First-principles data

Compound	Space group	Case	Method	Remark	Smallest-magnitude principal value of the ¹⁷⁷Hf hyperfine tensor [MHz]	¹⁷⁷Hf principal hyperfine coupling constant (middle by magnitude) [MHz]	¹⁷⁷Hf A-tensor eigenvalue of largest magnitude [MHz]
monoclinic hafnium oxide	P2₁/c	La_Hf–F_O center, charge +1, spin 1/2, on the O site with 3 Hf at a mean 2.08 Å, about C1 symmetry, nucleus: Hf with 7 O at 2.02 to 2.28 Å, 3.92 Å from the atom with the most spin	HSE06 hybrid DFT	the isotropic part lacks core polarization	0.67	0.79	10.6